Relaxed structures from a DFT study of C on O's site next to C on O's site in Al2O3 (R-3c)

They can include metastable forms, forms that only their symmetry keeps from distorting, and reference structures, such as a clean host or a free molecule. Many lattices were held, and may come from another functional. Learned potentials proposed many of the starting structures, and made any amorphous part.

A supercell with the defect (76 Al, 2 C and 112 O atoms, charge -1, net moment 1 μB), relaxed in HSE06:
190
Lattice="4.7596 10.9917 -4.3321 7.1393 -9.6178 -4.3321 -11.8989 -1.374 -4.3321" pbc="T T T"
Al -0.001 -0.01 -11.056
Al -0.071 -2.764 -10.563
Al -2.378 1.375 -10.592
Al 2.375 1.379 -10.584
O -3.148 -5.411 -9.756
O -1.049 -4.182 -9.841
O -0.778 -1.221 -9.752
O -3.311 0.008 -9.753
O -3.11 2.86 -9.763
O 1.65 2.873 -9.752
O -3.132 -2.85 -9.749
O 4.023 -1.261 -9.724
O 1.441 0.039 -9.737
O 6.216 0.001 -9.747
O -0.736 1.287 -9.744
O 4.03 1.266 -9.749
O -0.928 4.13 -9.748
O -3.115 5.385 -9.748
C 1.424 -3.038 -9.384
Al 0.106 -5.467 -9.012
Al -4.758 -5.5 -8.896
Al -2.398 -1.368 -8.902
Al 2.32 -1.37 -8.861
Al 7.139 -1.374 -8.908
Al 4.759 2.748 -8.909
Al -4.763 2.76 -8.924
Al -0.002 2.768 -8.907
Al -2.388 6.858 -8.884
Al -4.758 -8.25 -8.419
Al -2.359 -4.128 -8.442
Al 2.683 -4.088 -8.37
Al -4.763 0.002 -8.432
Al -0.006 0.038 -8.418
Al 4.755 -0.009 -8.418
Al 9.521 0.005 -8.429
Al -2.395 4.124 -8.418
Al 2.38 4.125 -8.432
Al -4.772 8.214 -8.384
C 0.769 -3.804 -8.149
O -3.84 -9.62 -7.579
O -6.412 -8.352 -7.584
O -1.651 -8.355 -7.583
O -4.035 -6.763 -7.576
O 0.737 -6.741 -7.584
O -6.214 -5.494 -7.573
O -1.452 -5.489 -7.574
O 3.372 -5.537 -7.566
O -4.026 -4.238 -7.579
O 5.522 -4.247 -7.552
O -6.404 -2.638 -7.554
O -1.7 -2.599 -7.586
O 7.863 -2.635 -7.593
O -3.859 -1.359 -7.575
O 5.71 -1.361 -7.567
O 10.415 -1.373 -7.598
O -6.409 -0.12 -7.579
O -1.659 -0.096 -7.579
O 3.136 -0.084 -7.558
O 7.873 -0.102 -7.588
O -4.011 1.467 -7.592
O 0.735 1.527 -7.581
O 5.493 1.492 -7.589
O 10.248 1.494 -7.586
O -6.227 2.695 -7.647
O -1.453 2.756 -7.58
O 3.306 2.754 -7.585
O 8.062 2.751 -7.59
O -4.032 3.994 -7.609
O 0.731 4.028 -7.589
O 5.49 4.018 -7.604
O -6.455 5.569 -7.636
O -1.654 5.607 -7.582
O 3.11 5.612 -7.604
O 0.923 6.871 -7.584
O -6.423 8.116 -7.564
O -1.665 8.124 -7.572
O -4.039 9.722 -7.57
O 3.228 -2.593 -7.475
O 0.938 -1.18 -7.457
O -3.876 6.841 -7.513
Al 9.494 -2.767 -6.763
Al 0.022 -2.641 -6.792
Al 4.757 5.502 -6.757
Al -7.143 -6.869 -6.738
Al -2.382 -6.866 -6.749
Al 2.377 -6.867 -6.75
Al -4.752 -2.751 -6.736
Al 4.829 -2.734 -6.686
Al -7.14 1.367 -6.745
Al -2.354 1.37 -6.737
Al 2.387 1.381 -6.731
Al 7.141 1.381 -6.745
Al -0.003 5.503 -6.741
Al -2.39 9.613 -6.727
Al -4.879 5.434 -6.641
Al 2.377 -9.617 -6.26
Al -4.76 -5.492 -6.254
Al -0.038 -5.506 -6.296
Al -2.386 -1.375 -6.262
Al 7.15 -1.354 -6.255
Al -9.516 2.744 -6.255
Al -4.72 2.665 -6.309
Al 0.02 2.745 -6.268
Al 4.763 2.748 -6.264
Al 2.376 6.868 -6.274
Al 7.133 6.872 -6.26
Al 4.78 -5.5 -6.241
Al -7.142 -1.385 -6.237
Al 2.419 -1.352 -6.226
Al -2.407 6.859 -6.242
O 1.642 -5.566 -5.48
O -0.707 -4.004 -5.453
O -5.442 4.041 -5.529
O 4.03 -9.728 -5.42
O 1.652 -8.121 -5.421
O 6.411 -8.139 -5.412
O -0.924 -6.873 -5.423
O 3.835 -6.87 -5.412
O -3.107 -5.602 -5.419
O 6.415 -5.621 -5.403
O -5.492 -4.015 -5.405
O 4.055 -4.015 -5.387
O -8.069 -2.761 -5.386
O -3.307 -2.749 -5.416
O 1.479 -2.715 -5.389
O 6.233 -2.737 -5.399
O -10.254 -1.497 -5.4
O -5.492 -1.498 -5.4
O -0.735 -1.478 -5.407
O 4.06 -1.468 -5.361
O -7.872 0.102 -5.407
O -3.105 0.098 -5.406
O 1.685 0.136 -5.37
O 6.411 0.122 -5.413
O -5.679 1.329 -5.431
O -10.438 1.364 -5.411
O -0.899 1.363 -5.417
O 3.852 1.385 -5.403
O -7.858 2.628 -5.428
O -3.071 2.596 -5.423
O 1.66 2.64 -5.417
O 6.417 2.639 -5.434
O -0.695 4.22 -5.417
O 4.022 4.231 -5.44
O -3.197 5.439 -5.383
O 1.457 5.498 -5.423
O 6.21 5.488 -5.448
O -0.731 6.755 -5.415
O 4.018 6.752 -5.444
O 6.405 8.349 -5.407
O 1.647 8.356 -5.428
O 3.834 9.609 -5.415
Al 4.761 -8.245 -4.571
Al -2.365 -4.117 -4.594
Al 2.381 -4.108 -4.585
Al -9.519 -0.014 -4.565
Al -4.763 -0.014 -4.569
Al 0.019 -0.002 -4.568
Al -2.308 4.052 -4.576
Al 2.377 4.118 -4.577
Al 4.751 8.217 -4.561
Al 4.77 0.013 -4.55
Al 2.383 -6.868 -4.101
Al -4.768 -2.756 -4.088
Al 0.011 -2.746 -4.119
Al 4.758 -2.739 -4.063
Al -2.374 1.347 -4.093
Al -7.138 1.387 -4.1
Al 2.388 1.369 -4.079
Al 0.008 5.494 -4.093
Al 4.748 5.467 -4.116
O 3.104 -5.383 -3.263
O 0.924 -4.12 -3.265
O -1.648 -2.862 -3.269
O -4.03 1.258 -3.251
O -1.624 2.832 -3.251
O 0.921 4.11 -3.253
O 3.089 5.359 -3.28
O 3.11 -2.859 -3.229
O -4.035 -1.267 -3.247
O 0.729 -1.264 -3.241
O -6.221 0.002 -3.243
O -1.454 -0.008 -3.244
O 3.309 -0.002 -3.22
O 0.735 1.255 -3.236
O 3.106 2.85 -3.246
Al -2.378 -1.383 -2.411
Al 2.374 -1.376 -2.383
Al 0.015 2.737 -2.4
Al 0 -0.01 -1.918
